## SrCaBi₂O₆ (R3)
AM05 results
remark: doubtful: it includes the strain energy of another functional's geometry
enthalpy of mixing ΔH_mix from the R3 end members CaBiO₃ and SrBiO₃: -14.31 meV/atom